Simulation summary

gas-phase conversion of SiHCl3 to SiHCl2OCHO via protonolysis by HCOOH with release of HCl
functional: r²SCAN-D4//ωB97X-D3(BJ)
ΔHr(T = 298 K): 5.0 kJ/mol

In2O3 in the amorphous state, In atom (bonded to 5 O; 3.94 Å from the defect) at an O vacancy holding one H (charge +1; as H on metal; the missing O was bonded to 3 In; nearest metals In at 2.2 Å, In at 2.2 Å, In at 2.3 Å, In at 3.8 Å and In at 3.8 Å)
functional: LAK on r²SCAN geometries
remark: such values missed their lab check, which had only other elements; a learned potential made the glass
¹¹⁵In quadrupole coupling C_Q (eQV_zz/h): -211 MHz

HCO* → CO* + H* on Ir(211)
functional: r²SCAN+rVV10//rev-vdW-DF2
remark: not checked against measurements
ΔrE for separately adsorbed species: -1.26 eV

clean (111) surface of copper, C atom (bonded to H, 2 C and Hf; one of 10 alike) of intact adsorbed HfCp2Cl2, coverage 1.14 per nm²
functional: r²SCAN+rVV10
bond length d(C-H): 1.08 Å
C-C bond distance: 1.41 Å
bond length d(C-Hf): 2.51 Å
vertical distance above the highest heavy atom of the adsorbate-free surface: 3.3 Å

gas-phase reaction LuBr3 → LuBr2 + Br
functional: a collision-limit estimate on PBE0-D3(BJ)
remark: not checked against measurements
upper bound on log10(k∞/s⁻¹) at 200 °C: -31.0
upper bound on log10(k∞/s⁻¹) at 300 °C: -22.6
upper bound on log10(k∞/s⁻¹) at 400 °C: -16.7

ordered InAs0.25P0.75 [P-43m], boron interstitial, an ordered alloy
functional: r²SCAN+rVV10
r_min(B–P), charge state q = +3: 1.94 Å
r_min(B–P), charge state q = +1: 1.73 Å
r_min(B–P), charge state q = 0: 1.78 Å

interstitial O in amorphous In-Ga-Zn oxide (In:Ga:Zn = 1:1:2), charge 0, as a peroxide ion, with O bonded to Ga at 1.94 Å, Zn at 1.98 Å, Zn at 2.24 Å, and O bonded to Zn at 2.09 Å, Zn at 2.22 Å
functional: r2SCAN
remark: a learned potential made the glass
d(O–O): 1.512 Å
highest local vibrational mode frequency of the defect (harmonic, frozen host): 824 1/cm
average Bader charge of those O atoms: -0.73 e

amorphous InGaZnO4 of low density (5.24 g/cm³), O atom (bonded to 3 Ga at 1.87 to 1.91 Å), defect-free, quenched sample 4
functional: LAK on r²SCAN geometries
remark: such values missed their lab check; a learned potential made the glass
¹⁷O quadrupolar coupling constant C_Q: 5.36 MHz